Computed values

When the initial uptake of tricarbonyl(trimethylenemethane)ruthenium after the inhibitor butanethiol (100 Pa; a full layer wherever it stays) on bare C54-TiSi2(001) versus amorphous SiO2 with 4.1 OH per nm² (precursor at 10 Pa) is calculated with transition-state theory on optB88-vdW//r2SCAN+rVV10 (no better than guessing on published processes) (remark: r2SCAN+rVV10 missed its lab check on sticking probabilities; first steps on ideal surfaces, not a film's selectivity; one patch of a glass that a learned potential made; the reference surface relaxed to a lower form; the slab has a lower form; this approach missed its lab check on selectivity; uptake on TiSi2(001) is rough), the decimal log of the ratio of uptake rates on TiSi$_{2}$(001) and on SiO$_{2}$ at 150 °C is -36.6.